DFT results

DFT (LDA) gives the (110) surface of CaAgGa4 (space group C2/m) (10.2 Å film) (remark: doubtful: it includes the strain energy of another functional's geometry) an E_surf of 0.87 J/m².
HISS+SOC gives a slab cut parallel to the (010) plane of Li₂TlCl₃ (around 8 Å in thickness, indices relative to the ordered structure's axes) an E_vac − E_VBM of 7.19 eV.
DFT-r2SCAN predicts that ordered PtSSe₀.₅Te₀.₅ (space group #8) (remark: doubtful: the average over energy may be far from the value at the Fermi level itself, and can even change the other way) has a density of states within about 0.4 eV of the Fermi energy of 0.175 states/eV per atom.
r2SCAN+rVV10 predicts that the O_S defect (next to 1 Mn and 2 Nb) in a sheet of NbMn₂S₆ (substituted fraction x = 1/18) (remark: doubtful) has an E_vac − EF of 5.49 eV.